Simulation summary

Formula & Space group & Case & Functional & Result \\
\hline
TiTa & Pm-3m & - & GGA-PBE & density of states N(E) averaged over approximately E$_F$ ± 0.2 eV 1.958 states/eV per atom; average band velocity magnitude at E$_F$ 3.804 10⁵ m/s \\
Al$_2$CuIr & P4/mmm & -2% equibiaxial strain in (100) & DFT-LDA & density of states N(E) averaged over approximately E$_F$ ± 0.2 eV 0.316 states/eV per atom \\